Calculated properties

At the r²SCAN+U level, the (001) facet of gillespite II (BaFeSi<sub>4</sub>O<sub>10</sub>) (top layer Ba, then 2 O) shows an isotropic part of the surface stress tensor (positive for tension) of -0.6 N/m.

At the r²SCAN level, the (11-2) surface of AgSbAsO6 in C2/c (ending in O over O and O) shows an isotropic part of the surface stress tensor (positive for tension) of -0.3 N/m.

At the r²SCAN level, the (001) facet of As1 P1 U1 in P4/nmm (top layer half a layer of As, then U) shows an isotropic part of the surface stress tensor (positive for tension) of 0.9 N/m.

According to r²SCAN, the (10-10) facet of Ge1 Sb3 Zr5 in P6<sub>3</sub>/mcm (top layer Sb, then Zr) has an isotropic part of the surface stress tensor (positive for tension) of 2.5 N/m.